DFT results

Q: What does HISS give for PrNi2In [Pmma]?
A: The mean density of states in a window of roughly ±0.4 eV centred on E_F is 0.387 states/eV per atom, the spin polarization near the Fermi level is 10.69 % and the maximum local spin moment is 1.992 Bohr magnetons.

Task: estimate the AM05 result for Y4PdAuPb2 [P-1] (2 + 2 superlattice) (remark: doubtful: it includes the strain energy of another functional's geometry).
Answer: formation energy per atom -0.69 eV/atom

Q: What does r2SCAN meta-GGA give for PdPtSe4 [Pca21] (2 + 2 superlattice)?
A: The formation energy per atom is -0.23 eV/atom.

Task: estimate the r2SCAN meta-GGA result for YLuGe2 [Pmma] (1 + 1 superlattice).
Answer: formation energy per atom -0.93 eV/atom

Q: What does r2SCAN meta-GGA give for Rh10SnPb [Cmmm] (1 + 1 superlattice)?
A: The mass density is 12.56 g/cm^3, the mean nearest-neighbour distance is 2.690 Å, the length of lattice vector a is 3.894 Å, the unit-cell edge length b is 11.75 Å, the c-axis lattice parameter is 7.826 Å and the mean Sn–neighbor distance (12 nearest neighbors) is 2.774 Å.

Q: What does r2SCAN+D3(BJ) give for a sheet of ZnSnO3 (two layers, turned 180°, O over a deeper O) (remark: doubtful)?
A: The electron work function is 5.48 eV.

Task: estimate the r2SCAN meta-GGA result for Cu5Sn [R32].
Answer: mean density of states in a window of roughly ±0.4 eV centred on E_F 0.279 states/eV per atom

Task: estimate the SCAN result for YbPtPb2 [P4/mmm].
Answer: R at 589 nm 74.02 %, real part of the complex refractive index at 589 nm 1.740, k (589 nm) 4.391, real part of the complex refractive index at 193 nm 1.111 and k (193 nm) 1.534

Q: What does DFT (PBEsol) give for ordered MnCoSi0.5Ge0.5 [P-3m1] (2 + 2 superlattice)?
A: The Hill-averaged shear modulus G_H is 79.56 GPa, the modulus of elasticity (Hill average) is 210.9 GPa, the polycrystalline Poisson's ratio ν (Hill average) is 0.325, the longitudinal acoustic velocity (polycrystalline average) is 6.180 km s⁻¹, the transverse elastic wave velocity in the polycrystal is 3.144 km s⁻¹ and the Θ_D (elastic) is 467.5 K.

Q: What does vdW-DF give for TaIr5 [Cmmm]?
A: The mean density of states in a window of roughly ±0.4 eV centred on E_F is 0.669 states/eV per atom.

Task: estimate the HSE06 hybrid DFT result for V3Mo3Si2 [R32] (1 + 1 superlattice).
Answer: cell volume per atom 13.4 Å³ per atom

Task: estimate the r2SCAN meta-GGA result for HfZrNi2Si2Ge2 [Pmm2] (1 + 1 superlattice).
Answer: mean density of states in a window of roughly ±0.4 eV centred on E_F 0.594 states/eV per atom

Q: What does MS0 give for CrAu5 [Cmmm]?
A: The mean density of states in a window of roughly ±0.4 eV centred on E_F is 0.424 states/eV per atom, the spin polarization near the Fermi level is 22.10 % and the maximum local spin moment is 3.835 Bohr magnetons.

Q: What does vdW-DF-C09 give for LuScH2Br4 [P-6m2] (1 + 1 superlattice)?
A: The theoretical band gap is 2.67 eV.

Q: What does PET-OMat-S (machine-learned potential) give for SmInSe2 [R-3m]?
A: The formation energy per atom is -1.31 eV/atom.

Task: estimate the SevenNet-l3i5 (machine-learned potential) result for BaSrRuNbO6 [F-43m] (1 + 1 superlattice).
Answer: Θ_D (elastic) 461.4 K